According to r2SCAN+rVV10, ZrRuCo₂C in P4/mmm, No. 123 has a volume per atom of 11.8 Å^3/atom.